Simulation summary

ZnHgSeTe [R3m] was studied in LDA, where its heat of formation equals -0.23 eV atom⁻¹.
Li2Cl3 [R-3c] was studied in MACE-MPA-0 (machine-learned potential), where its heat of formation equals -1.37 eV atom⁻¹.
ordered GaSb$_{0.8}$As$_{0.2}$ [No. 160] was studied in LDA, where its heat of formation equals -0.14 eV atom⁻¹.
Within LAK, SrSc2TiO6 [R32] (remark: doubtful: it includes the strain energy of another functional's geometry) is found to have a heat of formation of -3.38 eV atom⁻¹.
Within PBE, Sr2RuHfO6 [I4/m, no. 87] is found to have a heat of formation of -2.61 eV atom⁻¹.
Pb$_3$CdSnS$_5$ [No. 107] was studied in PET-OMAD-S (machine-learned potential), where its heat of formation equals -0.52 eV atom⁻¹.
ordered WGe$_{0.5}$Si$_{1.5}$ [No. 8] was studied in PET-OMAD-S (machine-learned potential), where its heat of formation equals -0.33 eV atom⁻¹.
SnPbSSe [R3m] was studied in PET-MAD-S 1.6 (machine-learned potential), where its heat of formation equals -0.55 eV atom⁻¹.
Within r²SCAN, ordered Hf$_{0.25}$Zr$_{0.75}$S$_2$ [No. 47] (remark: doubtful: it includes the strain energy of another functional's geometry) is found to have a heat of formation of -1.50 eV atom⁻¹.
Cd2ReC2 [Imm2] was studied in PBEsol, where its heat of formation equals 1.10 eV atom⁻¹.
Within PBEsol, Pb$_2$LaPS$_6$ [No. 12] (remark: doubtful: it includes the strain energy of another functional's geometry) is found to have a heat of formation of -0.62 eV atom⁻¹.
Within LAK, Y$_6$ScAlN$_8$ [No. 10] (remark: doubtful: it includes the strain energy of another functional's geometry) is found to have a heat of formation of -1.71 eV atom⁻¹.
Within PBEsol, Al2PSb [P3m1] is found to have a heat of formation of -0.26 eV atom⁻¹.
cubic perovskite YRh$_3$B was studied in PET-OMat-S (machine-learned potential), where its heat of formation equals -0.79 eV atom⁻¹.
Within PBEsol, CoNi$_3$GeSi$_3$ [No. 6] is found to have a heat of formation of -0.54 eV atom⁻¹.
ZrTi$_2$MoN$_4$ [No. 160] was studied in PW91 (remark: doubtful: it includes the strain energy of another functional's geometry), where its heat of formation equals -1.60 eV atom⁻¹.